| Formula | Symmetry | Functional | Remark | Alloy formation energy referenced to the Fm3̄m phases of iridium and nickel [meV per atom] |
|---|---|---|---|---|
| NiIr₃ | Pm3̄m, No. 221 | DFT-PBE | doubtful: it includes the strain energy of another functional's geometry | 91.63 |